Simulation summary

HISS predicts that a F interstitial defect in wurtzite GaN (space group P6_3mc) (spin-polarized, total moment 1 μB at charge state 0 and 0 μB at charge state -1) (remark: one charge is never the lowest (negative U); such values missed their lab check) has an energy of the effective phonon mode at charge 0, 1D configuration coordinate for the 0/-1 transition of 21 meV, a lattice relaxation energy in charge state -1, starting from the relaxed structure of charge state 0 of 2.04 eV, a HR factor, q = -1, starting at the q = 0 geometry of 48, an energy of the effective phonon mode at charge -1, 1D configuration coordinate for the 0/-1 transition of 40 meV and a PL FWHM (0 K, electron capture, initial charge 0) of 0.39 eV.
r2SCAN predicts that a F interstitial defect in monoclinic ZrO2 (M_tot = 2 μ_B at q = +1, M_tot = 1 μ_B at q = 0, metastable state at q = 0) (remark: the same atoms are lower as another defect; such values missed their lab check) has an energy of the effective phonon mode at charge +1, 1D configuration coordinate for the +1/0 transition of 29 meV, a lattice relaxation energy in charge state 0, starting from the relaxed structure of charge state +1 of 1.19 eV, a HR factor, q = 0, starting at the q = +1 geometry of 30, an energy of the effective phonon mode at charge 0, 1D configuration coordinate for the +1/0 transition of 35 meV and a PL FWHM (0 K, electron capture, initial charge +1) of 0.49 eV.